With r²SCAN, we obtain for the indium oxide In2O3 (space group C2/m, #12) (-1% biaxial strain in the (100) plane) a maximum first-shell bond length around indium of 2.281 angstrom and a lattice strain perpendicular to the (100) planes of 0.953 %.